DFT results

Calculations on the reaction [C4H9S]* + Y(MeCp)3 → MeCp* + [C4H9S]Y(MeCp)2 (Y(MeCp)3 = tris(methylcyclopentadienyl)yttrium) at a full inhibitor layer of butanethiol (bound by BuSH + OH* → C4H9S* + H2O; 3.3 per nm²) on amorphous HfO2 with 6.7 OH per nm² (1.19 nm² cell) with r²SCAN+rVV10 (remark: not checked against measurements; in the adsorbed product the ligand only bridges to the surface; one patch of a glass that a learned potential made) yield a reaction energy (from the separated reactants to the adsorbed products) of -0.36 eV.
Calculations on the reaction [C2H2N3]* + Mo(CO)6 → [C2H2N3]Mo(CO)5* + CO at a full inhibitor layer of 1,2,4-triazole (bound by triazole → C2H2N3* + ½ H2; 5.6 per nm²), less one molecule per cell, on clean TiN(100) surface (1.78 nm² supercell) with rev-vdW-DF2//r²SCAN+rVV10 (remark: not checked against measurements) yield a reaction energy (from the separated reactants to the adsorbed products) of -0.03 eV and a reaction energy (from the separated reactants to the separated products) of 0.13 eV.
Calculations on the reaction HfCp(NMe2)3 → Hf(C5H5)(NMe2)2* + NMe2* (opening one of the surface's Si-O bonds; HfCp(NMe2)3 = (cyclopentadienyl)tris(dimethylamido)hafnium) on Si-H-terminated α-cristobalite SiO2(101) (4.9 groups/nm²) (1.63 nm² supercell) with rev-vdW-DF2//r²SCAN+rVV10 (remark: not checked against measurements) yield a reaction energy (from the separated reactants to the adsorbed products) of 0.19 eV.
Calculations on the reaction Hf(NMe2)4 → Hf(NMe2)3* + NMe2* (Hf(NMe2)4 = tetrakis(dimethylamido)hafnium) at a full inhibitor layer of aniline (bound by aniline → C6H6N* + ½ H2; 3.5 per nm²), less one molecule per cell, on W(110), with half a layer of O in threefold hollows (2×1) (1.70 nm² cell) with rev-vdW-DF2//r²SCAN+rVV10 (remark: not checked against measurements) yield a reaction energy (from the separated reactants to the adsorbed products) of -0.18 eV.